compound, symmetry, case, method, remark, result
SiF4 adsorbed at the a-HfO2 surface with an F density of 6.7 per nm², -, 0.84 intact molecules per nm², r²SCAN+rVV10, "one small patch, and a learned potential made the glass; the surface is metastable, as it has a lower form; a bond of the surface opens", shortest bond from adsorbate F to surface Hf 2.15 Å; shortest bond from adsorbate Si to surface O 1.64 Å; largest change in Si-F bond length on adsorption 0.202 Å
(001) silicon with HfO2 over an interlayer of SiO2, -, "Si dangling bond (backed by two Si and one O) with added SH (charge 0; at the Si/SiO2 interface at the channel's upper face; nearest its centre are S at 0.8 Å, H at 1.2 Å and Si at 1.5 Å) in a stack", PBEsol on HSE06 geometries, atoms' shifts narrowly missed their lab check; one small model of the interface, initial-state Si 2p binding-energy shift caused by the defect (one atom 3.3 Å from the defect's centre) 0.02 eV; initial-state Si 2p binding-energy shift caused by the defect (mean over 2 atoms 3.4 Å from the defect's centre) 0.08 eV; initial-state Si 2p binding-energy shift caused by the defect (one atom 3.5 Å from the defect's centre) 0.00 eV; initial-state Si 2p binding-energy shift caused by the defect (one atom 3.6 Å from the defect's centre) 0.03 eV; initial-state O 1s binding-energy shift caused by the defect (one atom 3.7 Å from the defect's centre) -0.09 eV; initial-state Si 2p binding-energy shift caused by the defect (one atom 3.8 Å from the defect's centre) 0.00 eV
cubic magnesia (MgO), Fm-3m, "Tc at the Mg position, charge +1, spin 1, about D4h symmetry, nucleus: O with 1 Tc at 2.12 Å and 5 Mg at 2.12 Å, 2.12 Å from the atom with the most spin, mean of 4 alike", PBEsol on HSE06 geometries, -, isotropic ¹⁷O hyperfine coupling a 0.04 MHz; axial ¹⁷O hyperfine coupling b (A∥ = a + 2b) -3.48 MHz; quadrupole coupling eQVzz/h of ¹⁷O -2.87 MHz; net spin on the atom (in its Voronoi cell) 0.042 electrons
Ga2O3 in the amorphous phase, -, "O atom (bonded to 3 Ga at 1.86 to 2.02 Å), melt-quench model no. 8, without defects", r²SCAN with semicore states, such values missed their lab check; a learned potential made the glass, quadrupole coupling C_Q of ¹⁷O 4.93 MHz
3C-carborundum, -, "C monovacancy neighboring an interstitial H atom, 3C polytype, charge +3, nearly C3v symmetry", RPBE at r²SCAN's lattice, the H fills the vacancy, bond length H-Si (the shortest at the defect) 1.835 Å
amorphous Ga-Zn-O with Ga:Zn = 1:2, -, "Zn atom (bonded to 4 O; 3.27 Å from the defect) at an O vacancy with one H 3.9 Å away (charge -1; as H on metal; the missing O was bonded to 4 Zn; the metals nearest to the vacant site are Zn at 1.6 Å, Zn at 1.8 Å, Zn at 1.9 Å, Zn at 2.1 Å and Zn at 2.9 Å)", r2SCAN, "such values missed their lab check; a learned potential made the glass; it may ionize in a larger cell; metals trap two of the electrons, and in HSE06 such forms are almost never as stable as charge +1", quadrupole coupling C_Q of ⁶⁷Zn -8.0 MHz; field-gradient asymmetry η 0.67
clean (110) surface of RuO2, -, "reaction H2 → H* + H* (dissociative adsorption), in-plane supercell area 1.18 nm²", RPBE//r²SCAN+rVV10, not checked against measurements; its electronic state is in doubt; r2SCAN+rVV10's magnetism here may be an artefact, "adsorption energy before reaction (negative if bound) -0.17 eV; reaction energy (from the separated reactants to the product) -0.66 eV; reaction energy (from the separated reactants to the product, at the best site found) -1.60 eV"
monoclinic GaAl7N8, Cm, "Pd at the Al position, ordered compound, not a random alloy, Wyckoff site 2a, 4 × N at d_avg = 1.90 Å", r2SCAN, -, Bader charge of the Pd atom (defect charge +2) 0.99 e; Bader charge of the Pd atom (defect charge +1) 0.87 e; Bader charge of the Pd atom (defect charge 0) 0.75 e; Bader charge of the Pd atom (defect charge -1) 0.54 e; Bader charge of the Pd atom (defect charge -2) 0.17 e; Bader charge of the Pd atom (defect charge -3) -0.30 e
"hydroxylated wurtzite ZnO(0001), with 5.6 bridging OH per nm²", -, "ordered monolayer of the aminosilane C8H21NSi (O-H* + R-SiMe2(NMe2) → O-SiMe2R* + HNMe2, R = butyl), 2.77 molecules per nm², 1 per cell", BEEF-vdW on rev-vdW-DF2 geometries, this kind of calculation missed its lab check; the polar slab has an unscreened field; such changes were mostly too negative, "change in work function on coating (the step in the vacuum level, with no band bending) 0.81 eV"
trigonal Ni2Al3, P-3m1, "bound N–vacancy pair, with the vacancy on the Al site,, lowest-energy Al site, N coordinated by 4 Al, one Ni atom moved from its own sublattice to the Al sublattice", r2SCAN, -, shortest N-Al distance 1.81 Å; distance of N from the nearest ideal Ni site (a vacated one) 0.96 Å
amorphous In-Ga-O with In:Ga = 1:2, -, "O atom (neighbours Ga at 1.88 Å (which has 5 O), Ga at 1.92 Å (5 O), In at 2.06 Å (5 O)), no defects, quench #8, broadening = 1 eV, energy calibrated to expt. ZnO peak", r²SCAN with half a core hole, such values missed their lab check; a learned potential made the glass, onset of the O K-edge absorption (where the cross-section reaches 0.25 Mb) 532.38 eV; centroid of the O K-edge absorption (over 528 to 548 eV) 539.42 eV; peak energy of the O K-edge absorption (1st of 4 peaks) 534.7 eV; peak energy of the O K-edge absorption (2nd of 4 peaks) 537.2 eV; peak energy of the O K-edge absorption (3rd of 4 peaks) 540.6 eV; peak energy of the O K-edge absorption (4th of 4 peaks) 547.0 eV
the gas-phase dissociative electron attachment e⁻ + BMe2(OCH2CF3) → BMe(OCH2CF3) + CH3⁻, -, -, CCSD(T)//ωB97X-D3(BJ), not checked against measurements, thermochemical threshold energy at 0 K 4.35 eV
amorphous In-Zn-O with In:Zn = 5:1, -, "O atom (neighbours In at 2.05 Å (which has 5 O), In at 2.11 Å (6 O), In at 2.12 Å (6 O)), no defects, quench #1, broadening = 1 eV, energy calibrated to expt. ZnO peak", r²SCAN with a full core hole, such values missed their lab check; a learned potential made the glass, onset of the O K-edge absorption (where the cross-section reaches 0.25 Mb) 531.31 eV; centroid of the O K-edge absorption (over 528 to 548 eV) 538.16 eV; peak energy of the O K-edge absorption (1st of 2 peaks) 533.2 eV; peak energy of the O K-edge absorption (2nd of 2 peaks) 538.5 eV
a regular As-As bond near the interface of Al2O3 on As-terminated GaAs(001), -, "1.0 Å into the GaAs from interface 1, the upper As-terminated (001) face of GaAs against Al2O3, total charge +1, reaction: among the atoms of As-H-As, a step that breaks As-As and As-H and forms As-As and As-H", r2SCAN, one path at one site in one model; a more direct path may be much lower; not checked against measurements, forward barrier 0.66 eV; reverse barrier 0.94 eV
Zn2SnO4 (P4122) with 25% Ta substitution for Sn (3.1×10²¹ cm⁻³), -, "periodically repeated neutral dopants, lattice constants fixed at the undoped r2SCAN values", r2SCAN, not checked against measurements, change from spin-orbit coupling in the Fermi level's depth in the band (undoped host with as many electrons in rigid bands) -0.001 eV
one Mn atom on free-standing graphene with a six-atom hole (one ring) whose 6 rim atoms each carry one H, -, -, rev-vdW-DF2 on r²SCAN+rVV10 geometries, "not checked against measurements; the highest hop lies on one face, not in the crossing", barrier to pass through the sheet from where it lands 1.39 eV
gas-phase ligand-exchange TS for MoH3Cl + SiH4 → MoH4 + SiH3Cl, -, along the triplet reaction coordinate, ωB97X-D3(BJ), -, net spin population on the first reactant's atoms 1.89
"amorphous mixed oxide of indium, gallium and zinc in the atomic proportions 1:4:1", -, "O atom (neighbours Ga at 1.88 Å (which has 4 O), Zn at 1.95 Å (3 O), In at 2.16 Å (5 O); 2.08 Å from the defect) at an O vacancy holding one H (charge -1; as H on metal; the missing O was bonded to 1 In, 1 Ga and 1 Zn; nearest metals Ga at 1.7 Å, In at 2.0 Å, Zn at 2.2 Å, Ga at 3.2 Å and Ga at 3.7 Å)", LAK ΔSCF on r²SCAN geometries, "not checked against measurements; a learned potential made the glass; metals trap two of the electrons, and in HSE06 such forms are almost never as stable as charge +1; without the cell's charged background, about 0.2 eV higher per unit of positive charge", core-level O 1s binding-energy shift (relative to its element's mean in the defect-free film) -0.77 eV
bare surface of noncrystalline Al2O3, -, "etch step *OH + *OH → *O + H2O(g) (H2O forming from OH and a neighbouring OH; once the site has reacted with 2 HCl), pre-reaction O–H 0.97 Å, O–Al 1.85/1.88/2.40 Å at the reacting O, 0.97 Å bond cleaved, 1.11 nm² in-plane cell", r²SCAN+rVV10, not checked against measurements; includes a rearrangement after desorption; one patch of a glass that a learned potential made, desorption energy of the gaseous product 0.86 eV
"silanol-terminated SiO2 (α-cristobalite, (101) face) with 4.9 single ≡Si–OH sites per nm²", -, "C atom (in a molecule with no bond to the surface; bonded to 3 H and N; one of 6 alike) of intact adsorbed ZrCp(NMe2)3, adsorption density 0.61 nm⁻²", r²SCAN on r²SCAN+rVV10 geometries, "at best metastable, as a reacted form is lower", "Bader charge of C (ground state) 0.33 e; Bader charge of C (with the core hole, counting its charge) -0.77 e; adsorbate's gain of Bader electrons with the core hole (which overstates the charge transfer) 0.06; range of the initial-state C 1s shifts over the like atoms (highest less lowest) 0.66 eV"
N on O's site near the interface of Al2O3 on Al0.25Ga0.75N(0001), -, "0.7 Å into the amorphous Al2O3 from interface 1, the Ga face, (0001), of Al0.25Ga0.75N against Al2O3, at a site bonded to 2 Al + 1 Ga", HSE06, one site in one model, "net spin moment (charge state +3) 0.00 μB; length of the N atom's shortest bond, to N (charge state +3) 1.245 Å; intrinsic atomic orbital (IAO) charge of the N atom (charge state +3) -0.26 e; largest Hirshfeld spin of one atom, on N (charge state +3) 0.15 μB"
wurtzite GaN, P63mc, "W on Ga's site, charge +2, spin 1/2, about Cs symmetry, nucleus: Ga with 4 N at 1.93 to 2.03 Å, 3.28 Å from the atom with the most spin", HSE06, the isotropic part lacks core polarization, principal ⁶⁹Ga hyperfine value (smallest in size) 93.4 MHz; principal ⁶⁹Ga hyperfine value (middle in size) 94.1 MHz; principal ⁶⁹Ga hyperfine value (largest in size) 115 MHz
SiO2 layer on Si0.5Ge0.5(001) strained to match silicon in-plane, -, "Si dangling bond (backed by two Si and one Ge, a centre of the Pb family) with added OH near the interface, depth in Si0.5Ge0.5 = 0.9 Å, relative to interface 1", r2SCAN, one site in one model; shallow levels aren't counted; a lower structure may be missing; includes a wider rearrangement of the stack, stable charge across the gap of Si0.5Ge0.5 0.00 e
reaction Mo((CH3)3CN)2Cl2* → Mo(CH3C(CH2)(CH3)N)((CH3)3CN)Cl2* + H* on Mo(110) precovered with 11.4 H per nm², -, slab cell with a surface area of 1.75 nm², harmonic transition-state theory on r²SCAN+rVV10//rev-vdW-DF2, "the same calculation in rev-vdW-DF2 missed its lab check on clean surfaces' barriers; may be too fast, as any rise to the separated fragments isn't counted", "log10 of the forward rate constant in s⁻¹ (200 °C) 5.1; log10 of the forward rate constant in s⁻¹ (300 °C) 6.4; log10 of the forward rate constant in s⁻¹ (400 °C) 7.4; log10 of the reaction probability per collision from the gas (300 °C, if the layer doesn't block it) 0.0"
underdense amorphous InGaZnO4 of density 5.53 g/cm³, -, "Zn atom (bonded to 3 O; to 4 O without the defect; 1.69 Å from the defect) at an O vacancy with one H 2.7 Å away (charge -1; as H on metal; the missing O was bonded to 2 In and 1 Zn; the metals nearest to the vacant site are Zn at 1.7 Å, In at 1.7 Å, In at 2.3 Å, Zn at 3.2 Å and In at 3.3 Å)", LAK on r²SCAN geometries, "such values missed their lab check; a learned potential made the glass; metals trap two of the electrons, and in HSE06 such forms are almost never as stable as charge +1; the sign means little, as η is near 1", quadrupole coupling C_Q of ⁶⁷Zn 10.8 MHz
the gas-phase dissociative electron attachment e⁻ + SeCl(NHtBu) → Se(NHtBu) + Cl⁻, -, -, PBE0-D3(BJ)//ωB97X-D3(BJ), not checked against measurements, thermochemical threshold energy at 0 K -0.93 eV
rutile stannic oxide, -, "Al at the Sn position neighboring Zn at the Sn position, charge -2, spin 1/2, about Cs symmetry, nucleus: Sn with 6 O at 2.06 to 2.10 Å, 3.56 Å from the atom with the most spin", HSE06, the isotropic part lacks core polarization, principal ¹¹⁹Sn hyperfine value (smallest in size) 16.8 MHz; principal ¹¹⁹Sn hyperfine value (middle in size) 17.9 MHz; principal ¹¹⁹Sn hyperfine value (largest in size) 18.5 MHz
zinc-blende indium(III) phosphide, -, "Mg at the In position neighboring S at the P position, charge 0, atom: Mg with 3 P at 2.50 Å and 1 S at 2.53 Å, part of the defect", r²SCAN ΔSCF, "such values missed their lab check, which had only other elements; one k-point can split like atoms by about 0.3 eV; the frozen core may make Mg's shifts 10 to 20% too large", core-level Mg 2p binding-energy shift (relative to Mg on In's site at charge -1) 0.69 eV; initial-state part of the Mg 2p shift (relative to Mg on In's site at charge -1) 0.62 eV; final-state (screening) part of the Mg 2p shift (relative to Mg on In's site at charge -1) 0.07 eV
"amorphous mixed oxide of indium, gallium and zinc in the atomic proportions 2:3:1", -, "In atom (bonded to 5 O; 3.84 Å from the defect) at interstitial H (charge -1; as H on metal; nearest metals Ga at 1.5 Å, Ga at 2.4 Å, Ga at 2.8 Å, Ga at 3.1 Å and Ga at 3.3 Å)", r2SCAN, "not checked against measurements; a learned potential made the glass; usually not the lowest form at this charge; includes a lasting rearrangement of the glass; without the cell's charged background, about 0.2 eV higher per unit of positive charge; with the core hole its sign may differ", initial-state In 1s binding-energy shift (relative to its element's mean in the defect-free film) 0.36 eV; initial-state In 1s binding-energy shift (relative to the same atom without the defect) 0.08 eV
(110) ZnF2 with one additional ZnF2 unit, -, "ligand transfer F* + AlCl(CH3)2 → Cl* + AlF(CH3)2, which hands Cl to the added Zn atom (originally bonded to 5 F), 1.65 nm² slab cell", RPBE//r²SCAN+rVV10, r2SCAN+rVV10 missed its lab check on barriers; a higher saddle may lie on the way, activation barrier (from the adsorbed state) 0.13 eV; transition-state energy (relative to the separated reactants) -1.14 eV; reverse barrier (from the adsorbed products) 0.50 eV
orthorhombic titanium disilicide (TiSi2), Fddd, "F randomly substituted for Si, 4% of Si sites, equivalent to 2.9 per 100 total lattice sites", PBEsol, -, density 4.14 g/cm³; volume change from the perfect crystal with as many sites (uncertain by 0.5 points or more) 0.2 %
gaseous Cu(C5H2F7N2)2 (C5H2F7N2 has SMILES N=C(C(F)=C([NH-])C(F)(F)F)C(F)(F)F), -, "from the crystal with space group P42/n, 4 formula units per primitive cell", rev-vdW-DF2, -, dipole moment 0.01 D; lowest harmonic wavenumber 15 cm-1; mean Cu-N bond length 1.942 Å